{"formula": "NiWO4", "sg": "C2/m", "case": "Ga substituting for Ni (site 2 of 2), 1 in 4", "xc": "PBEsol+DMFT", "highest long-lived on-site d-electron moment in the paramagnetic (PM) phase [μB]": 1.862, "maximum instantaneous local moment of a d shell [μB]": 1.911}
{"formula": "BaSr2O3", "sg": "Immm", "case": "(100) surface, 3.7 Å film", "xc": "rigid-ion Morse (force field)", "E_surf [J/m2]": 1.00}